With hybrid DFT (HSE06), we obtain for IrCo2AgAl4 [R-3m] (constrained to the IrCo2NiAl4 lattice) a DOS within ~0.2 eV of EF of 0.482 states/eV per atom.
Calculations on Pt2GeSi2 [P63/mmc] with DFT-PBEsol yield a DOS within ~0.2 eV of EF of 0.334 states/eV per atom.
With DFT (r2SCAN), we obtain for cubic perovskite SrFeO3 [Pm-3m] (+2% biaxial strain in the (111) plane) a DOS within ~0.2 eV of EF of 0.149 states/eV per atom, an electron spin polarization in an energy window around EF of 33.19 %, a largest single-site spin moment (m_max) of 3.418 Bohr magnetons and a mean biaxial stress (tension positive) of 6.617 GPa. As measured, unstrained SrFeO3 (perovskite, Pm-3m) has an ordered moment of 2.7 μB (for Fe, 77 K, helical spin structure).
Calculations on PdNiCuSn [Pmmm] (+3.6% [001]/[010] shear strain) with DFT (r2SCAN) yield a DOS within ~0.2 eV of EF of 0.412 states/eV per atom, an average Fermi velocity of 6.205 10⁵ m/s, an energy difference ΔE with respect to the unstrained lattice of 3.238 meV atom⁻¹ and a shear component of the stress tensor of 2.165 GPa.
With DFT-PBEsol, we obtain for Pt5AuP [P4/mmm] a DOS within ~0.2 eV of EF of 0.699 states/eV per atom, a Voigt–Reuss–Hill shear modulus of 59.83 GPa, an aggregate Young's modulus Y (VRH) of 166.1 GPa, a second-order elastic constant C11 of 311.2 GPa, a second-order elastic constant C12 of 255.4 GPa and a second-order elastic constant C13 of 188.1 GPa.
Calculations on B2 ruthenium aluminide [Pm-3m] (+1.6% equibiaxial strain in (110)) with DFT-PBEsol yield a DOS within ~0.2 eV of EF of 0.796 states/eV per atom, an average Fermi velocity of 5.534 10⁵ m/s, an energy difference ΔE with respect to the unstrained lattice of 8.699 meV atom⁻¹ and a mean biaxial stress (tension positive) of 6.377 GPa.
Calculations on NbZrSTe3 [P3m1] with optB88-vdW yield a DOS within ~0.2 eV of EF of 0.751 states/eV per atom.
Calculations on hcp cadmium metal (under 4.5 GPa) with optB88-vdW yield a DOS within ~0.2 eV of EF of 0.284 states/eV per atom.
Calculations on MoCo [Pm-3m] with WC (remark: not the ground state) yield a DOS within ~0.2 eV of EF of 1.619 states/eV per atom, an average Fermi velocity of 3.133 10⁵ m/s, an electron spin polarization in an energy window around EF of -26.51 % and a largest single-site spin moment (m_max) of 1.503 Bohr magnetons.
With DFT (r2SCAN), we obtain for Mo2RhNi [Pmmn] (+2.25% equibiaxial strain in (001)) a DOS within ~0.2 eV of EF of 0.672 states/eV per atom, an energy difference ΔE with respect to the unstrained lattice of 19.17 meV atom⁻¹ and a mean biaxial stress (tension positive) of 9.745 GPa.
Calculations on TaNbCo3Al3 [P4mm] ((001) plane strained biaxially by +2%, remaining dimensions unchanged) with DFT-PBEsol yield a DOS within ~0.2 eV of EF of 0.870 states/eV per atom, an energy difference ΔE with respect to the unstrained lattice of 11.91 meV atom⁻¹ and a mean biaxial stress (tension positive) of 6.967 GPa.
With OFR2, we obtain for CrPt6Tl [P4/mmm] a DOS within ~0.2 eV of EF of 1.050 states/eV per atom, an electron spin polarization in an energy window around EF of 40.06 % and a largest single-site spin moment (m_max) of 2.708 Bohr magnetons.
Calculations on corundum-type vanadium trioxide [R-3c] (uniaxial strain ε = +2% along [11-20]) with DFT (r2SCAN) yield a DOS within ~0.2 eV of EF of 0.499 states/eV per atom, an electron spin polarization in an energy window around EF of 100 %, a largest single-site spin moment (m_max) of 1.906 Bohr magnetons, an energy difference ΔE with respect to the unstrained lattice of 0.804 meV atom⁻¹ and a σ_uniaxial (tensile > 0) of 2.167 GPa. In the lab, unstrained V2O3 (R-3c) shows an ordered moment of 1.2 μB (for V).
Calculations on CsCl-type uranium arsenide with HSE03 yield a DOS within ~0.2 eV of EF of 0.549 states/eV per atom, an electron spin polarization in an energy window around EF of 81.95 % and a largest single-site spin moment (m_max) of 2.523 Bohr magnetons. Measurements on UAs (Fm-3m) find an ordered moment of 2.2 μB (for U).
With hybrid DFT (HSE06), we obtain for La4SbP2Se [P2/m] a DOS within ~0.2 eV of EF of 0.258 states/eV per atom, a Voigt–Reuss–Hill shear modulus of 42.76 GPa, an aggregate Young's modulus Y (VRH) of 106.7 GPa, a Poisson's ratio (Hill) of 0.248, a polycrystalline longitudinal elastic wave velocity vl of 4.702 km/s and a shear sound speed (polycrystalline) of 2.722 km/s.
Calculations on β-tungsten carbide with DFT (r2SCAN) yield a DOS within ~0.2 eV of EF of 0.513 states/eV per atom.
With DFT (LDA), we obtain for Bi2AsSeCl [I-4m2] (under 2 GPa) a DOS within ~0.2 eV of EF of 0.149 states/eV per atom.
Calculations on Ti2ZnN MAX phase with BEEF-vdW yield a DOS within ~0.2 eV of EF of 0.566 states/eV per atom.
Calculations on Mn4ZnGaN2 [P-6m2] with r²SCAN+rVV10 yield a DOS within ~0.2 eV of EF of 0.441 states/eV per atom, an electron spin polarization in an energy window around EF of 0.02 % and a largest single-site spin moment (m_max) of 3.075 Bohr magnetons.
With hybrid DFT (HSE06), we obtain for In3Se2 [R-3m] a DOS within ~0.2 eV of EF of 0.204 states/eV per atom.
Calculations on CoIn6 [P4/mmm] (+2% uniaxial strain along [100]) with HISS yield a DOS within ~0.2 eV of EF of 0.445 states/eV per atom, an energy difference ΔE with respect to the unstrained lattice of 1.997 meV atom⁻¹ and a σ_uniaxial (tensile > 0) of 1.404 GPa.
Calculations on WNbS4 [P-6m2] with DFT (LDA) yield a DOS within ~0.2 eV of EF of 0.449 states/eV per atom.
Calculations on aluminum diboride [P6/mmm] (constrained to the MgB2 lattice) with DFT (LDA) yield a DOS within ~0.2 eV of EF of 0.146 states/eV per atom.
With hybrid DFT (HSE06), we obtain for Mg4Ag3Ge [R-3m] a DOS within ~0.2 eV of EF of 0.250 states/eV per atom.
With DFT-PBEsol, we obtain for Ta2CrFeRu2 [C2/m] (+4.5% [100] uniaxial strain, lateral dimensions fixed) a DOS within ~0.2 eV of EF of 1.121 states/eV per atom, an electron spin polarization in an energy window around EF of -13.91 %, a largest single-site spin moment (m_max) of 1.610 Bohr magnetons, an energy difference ΔE with respect to the unstrained lattice of 34.47 meV atom⁻¹ and a σ_uniaxial (tensile > 0) of 16.57 GPa.
With LAK, we obtain for MoTlCl6 [Fm-3m] a DOS within ~0.2 eV of EF of 0.970 states/eV per atom, an electron spin polarization in an energy window around EF of 100 % and a largest single-site spin moment (m_max) of 0.985 Bohr magnetons.
With r²SCAN+rVV10, we obtain for Au2CuSn [P4/mmm] a DOS within ~0.2 eV of EF of 0.290 states/eV per atom and an average Fermi velocity of 11.01 10⁵ m/s.
With hybrid DFT (HSE06), we obtain for Si2Se3 [P-31m] a DOS within ~0.2 eV of EF of 0.316 states/eV per atom.
Calculations on divanadium carbide [P-3m1] with HSEsol yield a DOS within ~0.2 eV of EF of 0.301 states/eV per atom.
With DFT-PBEsol, we obtain for CaScSeS [R3m] (on the lattice of CaYSeS) a DOS within ~0.2 eV of EF of 0.498 states/eV per atom and an average Fermi velocity of 4.316 10⁵ m/s.
With DFT (r2SCAN), we obtain for HfZrTi2Cr2Ru2 [P-4m2] (remark: doubtful) a DOS within ~0.2 eV of EF of 0.749 states/eV per atom, an electron spin polarization in an energy window around EF of -76.90 %, a Voigt–Reuss–Hill shear modulus of 75.11 GPa, an aggregate Young's modulus Y (VRH) of 193.5 GPa, a second-order elastic constant C11 of 249.1 GPa and a second-order elastic constant C12 of 109.4 GPa.
With LAK, we obtain for TaNi4Al5 [P4/mmm] ((001) plane strained biaxially by +1.5%, remaining dimensions unchanged) a DOS within ~0.2 eV of EF of 0.408 states/eV per atom.